1. half-Heusler TiRhBi: vdW-DF calculated smallest direct gap 1.096 eV
2. B3As2Sb in #156, -0.75% (10-10) biaxial strain: WC calculated smallest direct gap 1.625 eV
3. HfTiGe2O8 in I-4, at 8 GPa: HSE calculated smallest direct gap 4.457 eV
4. Cd7HgS8 in P3m1: TM calculated smallest direct gap 0.839 eV
5. Ga4Al4TeSe7 in #156, uniaxial strain ∥ [11-20]: +2%, transverse dimensions constant: HSE06+D3(BJ) calculated smallest direct gap 1.767 eV, energy relative to the unstrained cell 3.009 meV/atom, uniaxial stress, positive in tension 1.942 GPa
6. SiCl3 in #148, pressurized to 8 GPa: RS-DDH calculated smallest direct gap 7.302 eV
7. K2HfH6 in #189, +1.5% (0001) biaxial strain: HSE calculated smallest direct gap 5.237 eV
8. Sc2O3 in #12: HSE calculated smallest direct gap 5.739 eV; vs expt.: Sc2O3 (cubic, Ia-3): band gap 6.0 eV
9. ScInN2 in R3m, -0.75% uniaxial strain along [0001]: HSE calculated smallest direct gap 2.319 eV
10. BaNiO3 in #186: HSEsol calculated smallest direct gap 3.228 eV
11. Sc2AlN3 in #12, with the lattice vectors of Sc2GaN3: HSE calculated smallest direct gap 2.446 eV
12. BaRuFeO6 in #149: HSE (remark: doubtful) calculated smallest direct gap 1.390 eV, largest spin moment on one atom 2.705 μB
13. KO4Cl in I-42m: DD-PBE0 calculated smallest direct gap 11.30 eV; vs expt.: KO4Cl (Pnma): band gap 6.0 eV (approximate value)
14. Rb3Tl2InO6 in #12, with the lattice vectors of Cs3Tl2InO6: r2SCAN+D3(BJ)-ATM calculated smallest direct gap 1.380 eV
15. CaAl2O4 in #11, +0.8% (001) biaxial strain: AM05 calculated smallest direct gap 5.249 eV
16. ilmenite-type ZnGeO3 in R-3: HISS calculated smallest direct gap 5.757 eV
17. BaCdF4 in #36: DD-PBE0+SOC calculated smallest direct gap 9.031 eV
18. Cu2ZnSnS4 in #82, -2.4% (001) biaxial strain: revPBE0 calculated smallest direct gap 2.039 eV
19. MgCdSSe in #156, pressurized to 1 GPa: HSE calculated smallest direct gap 2.264 eV
20. AuAsCO in #11: HSE06+D3(BJ) calculated smallest direct gap 1.968 eV, hole mass (harmonic mean over directions) 0.402 m_e, shear modulus (Hill average) 5.66 GPa, Young's modulus (Hill average) 14.89 GPa, Poisson's ratio (Hill average) 0.315
21. Ca2BeN2 in #139, with the lattice vectors of Sr2BeN2: r²SCAN calculated smallest direct gap 1.265 eV
22. GeS2 in #14, with the lattice vectors of SiS2: TPSSh calculated smallest direct gap 3.244 eV
23. TiPtSi in #216, pressurized to 12 GPa: HSE calculated smallest direct gap 2.744 eV
24. BaO in #176: HISS+SOC calculated smallest direct gap 3.131 eV; vs expt.: BaO (NaCl type, Fm-3m): smallest direct gap 3.98 eV (single crystal, 2 K, direct gap at X point)